We ran r2SCAN on an O atom (neighbours Ga at 1.89 Å (which has 6 O), In at 2.23 Å (6 O), In at 2.26 Å (6 O), In at 2.28 Å (4 O); 3.51 Å from the defect) at an O vacancy (charge 0; the missing O was bonded to 2 In and 2 Ga; nearest metals In at 1.7 Å, Ga at 1.7 Å, In at 2.1 Å, Ga at 2.9 Å and Ga at 3.6 Å) in amorphous In-Ga-O with In:Ga = 2:1 (remark: such values missed their lab check; a learned potential made the glass; includes a lasting rearrangement of the glass; the sign means little, as η is near 1) and found that its quadrupole coupling C_Q of ¹⁷O is -1.84 MHz and its field-gradient asymmetry η is 0.95.